Formula & Symmetry & Case & Functional & Remark & Result \\
\hline
NbSi$_{2}$ & No. 180 & freestanding 0.43 nm (10$\bar{1}$1) film, atomic layers: 11, termination: Si on both faces, as-cut spacing to next Si layer: 0.67 Å & r2SCAN & not checked against measurements; the relaxation wasn't fully converged; magnetic here, unlike the bulk, perhaps spuriously & formation energy per atom relative to the bulk compound at 0 K (chemical potential of excess atoms taken from silicon in the diamond structure) 0.846 eV per atom; E$_{excess}$/A$_{nominal}$ at 0 K (surplus atoms vs. diamond Si) 1.99 J/m2 \\
PdSi & No. 62 & free-standing [100] NW (diameter 0.73 nm), 16 atoms/cell, cell formula Pd$_{8}$Si$_{8}$ & RPBE on rescaled r²SCAN geometries & not checked against measurements; partly reconstructed from the ideal cut & excess energy with respect to bulk at 0 K 0.566 eV per atom; (E − E$_{bulk}$)/A at 0 K (A the nominal surface area) 1.10 J/m2 \\
Os$_{2}$Al$_{3}$ & No. 139 & freestanding 0.67 nm (101) film, atomic layers: 11, termination: Al on both faces, as-cut spacing to next Al layer: 0.59 Å & r2SCAN & not checked against measurements & energy ΔE above the bulk crystal at T = 0 K with Al metal as the reservoir for atoms in excess of stoichiometry 0.470 eV per atom; surface energy per nominal area at 0 K (excess atoms referenced to Al metal) 1.84 J/m2 \\
Ta & No. 229 & freestanding 2.96 nm (111) film, number of atomic layers N = 31 & r2SCAN & not checked against measurements; magnetic here, unlike the bulk, perhaps spuriously & excess energy with respect to bulk at 0 K 0.223 eV per atom; (E − E$_{bulk}$)/A at 0 K (A the nominal surface area) 2.93 J/m2 \\
Ta$_{2}$Si & No. 140 & freestanding 1.03 nm (100) film, 10-layer slab, Si-terminated on both sides & PBEsol on rescaled r²SCAN geometries & not checked against measurements & formation energy per atom relative to the bulk compound at 0 K (chemical potential of excess atoms taken from silicon in the diamond structure) 0.437 eV per atom; E$_{excess}$/A$_{nominal}$ at 0 K (surplus atoms vs. diamond Si) 2.26 J/m2 \\
ScAl & No. 221 & free-standing [110] NW (diameter 1.36 nm), 36 atoms/cell, cell formula Al$_{18}$Sc$_{18}$ & r2SCAN & not checked against measurements; magnetic here, unlike the bulk, perhaps spuriously & excess energy with respect to bulk at 0 K 0.566 eV per atom; (E − E$_{bulk}$)/A at 0 K (A the nominal surface area) 1.60 J/m2 \\
PtSi & No. 62 & freestanding 1.45 nm (010) film, number of atomic layers N = 8 & r2SCAN & not checked against measurements & excess energy with respect to bulk at 0 K 0.203 eV per atom; (E − E$_{bulk}$)/A at 0 K (A the nominal surface area) 1.55 J/m2 \\
Pd$_{2}$Al$_{3}$ & No. 164 & freestanding 0.44 nm (10$\bar{1}$0) film, 4-layer slab, Al-terminated on both sides & RPBE on rescaled r²SCAN geometries & not checked against measurements & energy ΔE above the bulk crystal at T = 0 K with Al metal as the reservoir for atoms in excess of stoichiometry 0.545 eV per atom; surface energy per nominal area at 0 K (excess atoms referenced to Al metal) 1.17 J/m2 \\